Calculated properties

* aminated m-HfO$_2$(001) (3.8 μ-NH$_2$ and 3.8 μ-OH per nm²), reaction C6H6N* + H* → aniline at a full inhibitor layer of aniline (bound by aniline + NH2* → C6H6N* + NH3; 3.8 per nm²), 1.06 nm² cell: transition-state theory on optB88-vdW//r2SCAN+rVV10 (remark: r2SCAN+rVV10 missed its lab check on layers' densities and losses; the slab has a lower form) k$_B$ T² d ln k$_{fwd}$/dT at 250 °C 0.65 eV, log10 of the forward rate constant in s⁻¹ at 250 °C 7.1, log10(k_−1/s⁻¹) for the reverse step at 250 °C 5.8, E$_A$ (Arrhenius) for volatile product desorption at 250 °C 1.65 eV, log10[k$_{des}$(product) (s⁻¹)] at 250 °C 2.1
* clean Mo(110), reaction MoF6 → MoF4* + F* + F* at a full inhibitor layer of bis(dimethylamino)dimethylsilane (bound by SiMe2(NMe2)2 → SiC6H17N2* + ½ H2; 2.0 per nm²), 1.54 nm² cell, gas at 10 Pa: transition-state theory on r2SCAN+rVV10 (remark: not checked against measurements; an upper limit; the adsorbed precursor is ionized, so this holds only at about one per cell; the inhibitors move aside, over an unknown barrier; with estimated vibrations) base-10 logarithm of the per-site net rate in s⁻¹ at 250 °C, assuming no competing reactions 4.2, base-10 logarithm of the per-site net rate in s⁻¹ at 400 °C, assuming no competing reactions 4.1, base-10 logarithm of the per-site net rate in s⁻¹ at 550 °C, assuming no competing reactions 4.1